First-principles data

According to rev-vdW-DF2, Mo((CH3)3CN)2(N(CH3)2)2 adsorbed on Mo(110) precovered with 4.6 H per nm² (supercell area of 1.75 nm²) has a shortest bond from adsorbate Mo to surface Mo of 2.67 Å, a d$_{min}$(N–Mo), adsorbate N to surface Mo of 1.97 Å, a C–C bond length in the adsorbate of 1.54 Å, a length of the longest Mo-N bond within the adsorbed species of 2.19 Å and a length of the longest C-N bond within the adsorbed species of 1.49 Å.